{"formula": "TiSiO4", "sg": "P63mc", "xc": "LDA", "remark": "doubtful: it includes the strain energy of another functional's geometry", "excess enthalpy over a mechanical mixture of P63/mmc SiO2 and P63/mmc TiO2 [meV per atom]": 0.695}
{"formula": "Ti3SiO8", "sg": "P3m1", "xc": "vdW-DF-C09", "remark": "doubtful: it includes the strain energy of another functional's geometry", "excess enthalpy over a mechanical mixture of P63/mmc SiO2 and P63/mmc TiO2 [meV per atom]": -2.007}